Simulation summary

Ge<sub>3</sub>N<sub>8</sub>Si<sub>2</sub>Zr [R-3m], neutral silicon vacancy defect (Vac<sub>Si</sub>), 28 atoms per supercell, pure elements as reference by DFT-PBE (remark: doubtful: it includes the strain energy of another functional's geometry) => E<sub>form</sub> 9.51 eV
GeSiW, film with its surfaces parallel to the (100) planes, about 8 Å thick, with platinum in place of the outermost germanium by DFT-PBEsol => electronic DOS in a window of about ±0.2 eV centered on the Fermi energy 0.708 states/eV per atom
Pd2Au3Ag [C2/m], (010) surface, 12.8 Å film by DFT-r2SCAN => specific surface energy 1.39 J/m^2
AsPSi<sub>2</sub>, free-standing 2D crystal by DFT-PBE => a 3.609 Å, unit-cell parameter b 20.99 Å, vertical height h between the lowest and highest atoms 4.761 Å
Al₂GaInN₄ [Pm, No. 6] by PET-OMAD-S (machine-learned potential) => cell volume per atom 11.9 Å^3/atom
Al<sub>2</sub>BGaN<sub>4</sub> [Aem2] by rev-vdW-DF2 (remark: doubtful: it includes the strain energy of another functional's geometry) => formation energy -1.13 eV per atom
Al<sub>2</sub>AsGaSb<sub>2</sub> [P3m1], (11-20) surface, 6.4 Å thick film by PET-OMat-S (machine-learned potential) => specific surface energy 0.54 J/m^2
Br<sub>6</sub>Ge<sub>2</sub>Mg [P-3m1], antimony on the germanium site (Sb<sub>Ge</sub>), substituted fraction x = 1/8 by revTPSS (remark: doubtful: the moment doesn't fit the electron count, so bands are partly filled on this k-mesh) => total spin magnetic moment of the cell 0.750 μ_B, maximum local spin moment 0.232 μ_B